Computed values

Compound  Space group  Case  Functional  Remark  Result
alpha-Al2O3  R-3c  W on Al's site, charge +3, no free-carrier scattering, 1e20 defects/cm³  r2SCAN + T-matrix and Boltzmann transport  this method missed its lab check on dopants that give free carriers; the defect's scattering is probably a little low  mean phonon-defect scattering rate at 2 THz (force-constant perturbation only) 1.3 ns⁻¹; mean phonon-defect scattering rate at 3 THz (force-constant perturbation only) 7.9 ns⁻¹; mean phonon-defect scattering rate at 4 THz (force-constant perturbation only) 32 ns⁻¹; mean phonon-defect scattering rate at 6 THz (force-constant perturbation only) 230 ns⁻¹; mean phonon-defect scattering rate at 8 THz (force-constant perturbation only) 210 ns⁻¹; mean phonon-defect scattering rate at 12 THz (force-constant perturbation only) 190 ns⁻¹
amorphous InGaZnO4 of low density (5.24 g/cm³)  -  In atom (bonded to 5 O at 2.05 to 2.17 Å), defect-free, quenched sample 7  r²SCAN  such values missed their lab check, which had only other elements; a learned potential made the glass  ¹¹⁵In NQCC (C_Q) 203 MHz; EFG asymmetry parameter η 0.37
alpha-quartz silica  P3221  H_{i}-O_{i} associate, charge 0, spin 1/2, about C1 symmetry, nucleus: Si with 4 O at 1.60 to 1.61 Å, 2.9 Å from the atom with the most spin  r2SCAN on HSE06 geometries  -  Voronoi spin population of the atom -0.001 electrons
the gas-phase reaction Hf(MeCp)2(CH3)2 + Si(OH)2(OSiH3)2 → Hf(OSi(OH)(OSiH3)2)(MeCp)(CH3)2 + MeCpH  -  second reactant: a molecular model of a geminal silanol; surface modeled: silica; MeCpH: 1-methylcyclopentadiene  ωB97M-V//ωB97X-D3(BJ)  not checked against measurements  heat of reaction ΔH at 298 K -16.3 kJ/mol; reaction Gibbs free energy (T = 100 °C, p = 1 bar) -25.2 kJ/mol; reaction Gibbs free energy (T = 200 °C, p = 1 bar) -26.1 kJ/mol; reaction Gibbs free energy (T = 300 °C, p = 1 bar) -26.8 kJ/mol; reaction Gibbs free energy (T = 400 °C, p = 1 bar) -27.2 kJ/mol
Si dangling bond (backed by three O) with added CH3 near the interface of SiO2 on Si(001)  -  in the amorphous SiO2, 3.1 Å away from interface 1  HISS  one site in one model; the site was built around H, so may be tight; a lower structure may be missing; not checked against measurements  passivation reaction energy (negative if exothermic) exchanging atoms with graphite and H2 molecules (Fermi level at mid-gap of Si) -3.26 eV; passivation reaction energy ΔEr (products minus reactants, CH4 source, 1/2 H2 by-product, EF at mid-gap of Si) -1.80 eV
Sr + Pd system (two neutral atoms in free space)  -  lowest electronic state found, relative to the separated-atom limit  scalar-relativistic Hartree-Fock  not checked against measurements  E_int at R = 2.2 Å 0.383 eV
Hf2Al3  Fdd2  relaxed using the r2SCAN functional, c the shortest axis and b the longest  LAK  -  average Fermi velocity 4.68 ×10⁵ m/s
KCu4S3  P4/mmm  r2SCAN lattice parameters and atomic positions  r2SCAN + Boltzmann transport with a constant mean free path  this method missed its lab check; so anisotropic that a polycrystal's value can lie far from the mean  low-field ordinary Hall constant at 295 K for a field applied along the a direction (positive if hole-like) 11.8 ×10⁻¹⁰ m³/C; 295 K low-field ordinary Hall coefficient (B along c, electrons negative, holes positive) 6.57 ×10⁻¹⁰ m³/C; ordinary Hall coefficient R0 in the weak-field limit at 295 K, averaged over directions (negative for electron-like carriers) 10.1 ×10⁻¹⁰ m³/C
layer of SiO2 on top of Si3N4  -  N atom (bonded to 4 Si at 1.76 to 1.98 Å; 1.9 Å from the defect's centre; 3.5 Å into the amorphous Si3N4 from the interface) at a Si dangling bond (backed by two N and one O) (charge +1; 1.9 Å into the amorphous Si3N4 from the interface) in a stack  r2SCAN ΔSCF on HSE06 geometries  atoms' shifts narrowly missed their lab check; one small model of the interface  defect-induced shift in the N 1s binding energy of the same atom 1.80 eV
unsupported (0001) nanosheet of 2 cation layers taken from the wurtzite polymorph of AlN (P6_3mc)  -  2×2 in-plane cell, positive termination decorated with F⁻ and negative termination with H⁺, 3 of each per 33 Å²  HSE06 on r2SCAN+rVV10 geometries  not checked against measurements; sensitive to the arrangement of H; the k-mesh can miss a band edge  electron affinity of the P+ face measured from the bulk EC 4.32 eV; Eea relative to the bulk conduction-band edge (negatively polarised face) -0.25 eV
gaseous TaS2  -  name: tantalum disulfide  ωB97M-V//ωB97X-D3(BJ)  not checked against measurements  vertical ionization energy 8.31 eV; IE_ad 8.25 eV
zinc-blende gallium arsenide  F-43m  W_{i} center, BTE-RTA at 300 K, neutral defect density of 1e20 cm^-3  r2SCAN + T-matrix and Boltzmann transport  this method missed its lab check  upper cutoff frequency for 50% of the cumulative phonon thermal conductivity 1.2 THz; mean free path below which phonons carry 50% of the heat 210 nm
bare Cu2O(111)  -  ordered monolayer of the sulfonic acid C8H18O3S (R-SO3H → RSO3* + H*, R = octyl, H* on a surface anion)  optB88-vdW on rev-vdW-DF2 geometries  not checked against measurements; a non-stoichiometric surface may be more stable; a small difference, which magnifies errors; at one density or more, not every molecule is bonded to the surface; at one density or more, protons moved, so the layer isn't quite the equation's product; at one density or more, includes a rearrangement of the surface  reaction energy per additional molecule as coverage goes from 3.23 to 4.84 nm⁻² (negative if favourable) -1.6 eV
4-cation-layer rutile (P42/mnm) TiO2(110) slab in vacuum  -  2×1 cell, with 2 × (O replaced by 2 F) on each face per 38 Å² cell  PBEsol on r2SCAN+rVV10 geometries  not checked against measurements  surface formation energy (mean of both faces, relative to the crystal and free HF and H2O at 0 K) -0.46 J/m2; formation energy of the F-substituted slab from the clean slab and HF with loss of H2O, per O replaced by 2 F (negative if favourable) -1.175 eV; size of the vacuum-level shift from one face to the other 0.00 eV
Br/Cu(111) at a coverage of 6.1 atoms/nm²  -  recoil ejection of Br from the surface, topmost Br, bonded to 3 Cu atoms of the slab, initial velocity along the outward normal, 0.66 nm² supercell, T = 0 K  r2SCAN+rVV10 on r2SCAN geometries  the same calculation in r2SCAN missed its lab check on differences between elements' cohesive energies  frozen-geometry removal energy E_rem of neutral Br 3.48 eV
cubic BAs  F-43m  interstitial F, charge +1, no free-carrier scattering, 1e20 defects/cm³  r2SCAN + T-matrix and Boltzmann transport  this method missed its lab check on dopants that give free carriers; rough, as an atom is too loosely held to be harmonic; its structure depends on the supercell's size  mean phonon-defect scattering rate at 1.5 THz (force-constant perturbation only) 0.87 ns⁻¹; mean phonon-defect scattering rate at 2 THz (force-constant perturbation only) 1.2 ns⁻¹; mean phonon-defect scattering rate at 3 THz (force-constant perturbation only) 5.5 ns⁻¹; mean phonon-defect scattering rate at 4 THz (force-constant perturbation only) 45 ns⁻¹; mean phonon-defect scattering rate at 6 THz (force-constant perturbation only) 45 ns⁻¹; mean phonon-defect scattering rate at 8 THz (force-constant perturbation only) 39 ns⁻¹
clean W(110) surface  -  reaction [C2H3O2]* + AlMe2(OiPr) → Me* + [C2H3O2]AlMe(OiPr)* (AlMe2(OiPr) = isopropoxodimethylaluminium) at a full inhibitor layer of acetic acid (bound by AcOH → C2H3O2* + ½ H2; 7.4 per nm²), in-plane cell area 1.48 nm²  r2SCAN+rVV10  not checked against measurements  ΔE_rxn (separated reactants → adsorbed products) 0.24 eV
nickel monosilicide  Pnma  freestanding 1.17-nm-thick (010)-oriented thin film, thickness: 7 atomic layers, top-side adsorbate: ordered N at 3.5 atoms/nm², temperature: 300 K, transport direction: [001]  RPBE on rescaled r2SCAN geometries  not checked against measurements  ballistic Landauer conductance per unit width at μ − EF = -0.2 eV 5.27 G₀/nm; ballistic Landauer conductance per unit width at μ − EF = -0.1 eV 4.59 G₀/nm; ballistic Landauer conductance per unit width at μ − EF = +0.1 eV 5.15 G₀/nm; ballistic Landauer conductance per unit width at μ − EF = +0.2 eV 5.23 G₀/nm
gas-phase dissociative ionization e⁻ + InMe3(OMe2) → InMe2(OMe2)⁺ + CH3 + 2 e⁻  -  -  r2SCAN-D4//ωB97X-D3(BJ)  not checked against measurements  Eth (thermochemical, 0 K) 7.63 eV
zinc-blende Ge0.5Si0.5  -  Mg_{Ge} center, ordered supercell, q = 0, 2 unpaired spins, defect density 1e20 cm⁻³  r2SCAN + T-matrix and Boltzmann transport  this method missed its lab check; leaves out scattering by the defect's spin or reorientation; the change in the bonds probably reaches beyond the atoms calculated; rough, as its electronic state depends on the k-points; the real, disordered material conducts heat much less well; sensitive to a small gap between the defect's levels  lattice contribution to thermal conductivity at 300 K including boundary scattering with Lb = 20 nm 7.49 W/(m·K); lattice contribution to thermal conductivity at 300 K including boundary scattering with Lb = 100 nm 14.7 W/(m·K); lattice contribution to thermal conductivity at 300 K including boundary scattering with Lb = 1000 nm 25.4 W/(m·K)
monoclinic hafnia  -  Ti_{Hf}-V_{O} associate, charge +1, spin 1/2, on the O site with 3 Hf at a mean 2.08 Å, about C1 symmetry, nucleus: Hf with 7 O at 2.04 to 2.24 Å, 3.43 Å from the atom with the most spin  r2SCAN on HSE06 geometries  -  Voronoi spin population of the atom 0.002 electrons
MoOI3 adsorbed on Mo(321)  -  -  rev-vdW-DF2  a pose with a barely broken bond is lower; some starts fell apart, so it may be short-lived  ΔE_ZPE upon adsorption 0.01 eV; net Bader charge of the adsorbate -1.60 e; adsorption-induced work function shift Δφ for a surface area of 1.11 nm² per adsorbate -0.09 eV; highest-frequency harmonic mode of the adsorbate 509 cm^-1
the reaction Co(CH2CHCH2)(CO)2* → Co(CO)2* + CH2CHCH2* on Al/Co-terminated CoAl(110)  -  -  harmonic transition-state theory on rev-vdW-DF2  this method missed its lab check on barriers; no saddle was found on the path  log10 of the forward rate constant in s⁻¹ at 200 °C 4.7; log10 of the forward rate constant in s⁻¹ at 300 °C 6.3; log10 of the forward rate constant in s⁻¹ at 400 °C 7.5; common logarithm of the rate constant of the back reaction in s⁻¹ per site, at 300 °C and unit coverages 5.1
TaC  Fm-3m  Al migration by the vacancy mechanism, on Ta's site, paired with a vacancy of Ta, rich limits set by the pure elements or spontaneous vacancies, ignoring other compounds  optB86b-vdW on r2SCAN geometries  the same calculation in r2SCAN missed its lab check; diffusion in real samples may be far faster  activation energy of diffusion with equilibrium vacancies, Ta-rich 8.22 eV; activation energy of diffusion with equilibrium vacancies, C-rich 7.62 eV
alpha-germanium telluride  R3m  Cu_{i} center  r2SCAN+rVV10 with HSE06 band edges  a lower state may be missing; this method missed its lab check  highest stable charge state 1 e; lowest stable defect charge state 0.00 e
clean Ru(0001) surface  -  bis(ethylcyclopentadienyl)ruthenium adsorbed on a full inhibitor layer of trimethylamine (bound by NMe3 → C3H8N* + ½ H2; 3.2 per nm²), less one molecule per cell,, in-plane cell area 1.57 nm²  transition-state theory on optB88-vdW//r2SCAN+rVV10  not checked against measurements; with estimated vibrations  Arrhenius activation energy for molecular desorption (250 °C) 0.98 eV; log10 of the rate coefficient for molecular desorption in s⁻¹ at 150 °C 6.6; log10 of the rate coefficient for molecular desorption in s⁻¹ at 250 °C 8.8; log10 of the rate coefficient for molecular desorption in s⁻¹ at 350 °C 10.3
clean TiN(100) surface  -  (1-ethyl-1,4-cyclohexadiene)(ethylbenzene)ruthenium adsorbed on a full inhibitor layer of ethanol (bound by EtOH → C2H5O* + ½ H2; 6.7 per nm²), less one molecule per cell,, in-plane cell area 1.78 nm², pressure of the gas 10 Pa  transition-state theory on rev-vdW-DF2//r2SCAN+rVV10  not checked against measurements; its electronic state is in doubt; with estimated vibrations  common logarithm of the fraction of sites occupied by the intact molecule at equilibrium at 250 °C, disregarding reactions -9.7
amorphous oxide with a metal composition of In:Ga:Zn = 5:1:6  -  In atom (bonded to 5 O; 3.75 Å from the defect) at an O vacancy holding two H (charge +2; as one H on metal and a hydroxyl; the missing O was bonded to 1 In, 1 Ga and 1 Zn; nearest metals Zn at 1.7 Å, Ga at 2.0 Å, In at 2.8 Å, Zn at 3.3 Å and Zn at 3.3 Å)  HSE06 on r2SCAN geometries  such values missed their lab check, which had only other elements; a learned potential made the glass  ¹¹⁵In NQCC (C_Q) -238 MHz
amorphous In-Zn-O with In:Zn = 2:1  -  O atom (bonded to 1 In and 3 Zn; 3.36 Å from the defect) at interstitial H (charge -1; as H on metal; nearest metals Zn at 1.6 Å, Zn at 1.7 Å, In at 3.0 Å, Zn at 3.3 Å and In at 3.4 Å)  HSE06 on r2SCAN geometries  such values missed their lab check; a learned potential made the glass; usually not the lowest form at this charge  ¹⁷O C_Q 1.24 MHz
amorphous H12Si108 (a-Si:H, 10 at.% H)  -  reaction Si-H + HF → Si-F + H2 of one molecule with one Si-H bond, for a typical Si–H bond of 1.5 Å, d(Si–H) = 1.50 Å and d(Si–Si) = 2.35, 2.36, 2.36 Å at the attacked Si, departing H coordinated to 1 Si  PBE0-D3(BJ) on r2SCAN+rVV10 geometries  a learned potential made the glass  theoretical supercell bandgap at the Γ point prior to insertion of the molecule 2.44 eV; theoretical reactant-state energy gap of the cell at the Gamma point (molecule alongside) 2.46 eV; theoretical band gap Eg at Γ for the transition structure 2.44 eV; theoretical Γ-point band gap of the product supercell 2.43 eV
nickel monoaluminide  Pm-3m  Ti_Al at the (112) APB, R = 1/2[11-1]  r²SCAN  not checked against measurements  E_seg at the site nearest the fault plane, negative for binding -0.201 eV
NaCl-type MgO  -  film orientation: (111), biaxial strain: +1%, SG: R-3m  DD-PBE0 on r2SCAN+rVV10 geometries  not checked against measurements  theoretical band gap 7.84 eV